Computed values

Q: What does r²SCAN give for the indium vanadium iodide InVI₃ [#161]?
A: The net magnetic moment is 0.00 μB/atom.

Task: estimate the r²SCAN+rVV10 result for CsSn₂BrCl₄ [#140].
Answer: density 3.89 g/cm³ and cohesive energy 3.27 eV/atom